First-principles data

Crystal & Symmetry & Theory & Calculated bandgap energy [eV] \\
\hline
In$_{3}$Sc$_{2}$Te$_{6}$U & C2/m, #12 & hybrid DFT (HSE06) & 0.00 \\
RbFe(SO$_{4}$)$_{2}$ & C2/m & hybrid DFT (HSE06) & 3.69 \\